Simulation summary

[r2SCAN+rVV10] 2H-WSe2 (P63/mmc) with Fe on 4.17% of the W sites (6.7×10²⁰ cm⁻³), bulk layered crystal, periodic array of neutral dopants, at the undoped r2SCAN+rVV10 lattice, third-lowest competing form, site symmetry mm2 (remark: not checked against measurements): energy relative to the preferred form with site symmetry -6m2 = 0.280 eV, average Fe nearest-neighbor distance = 2.416 Å, shortest bond length around Fe = 2.346 Å, d_max(Fe–NN) = 2.451 Å, Fe off-center displacement = 0.26 Å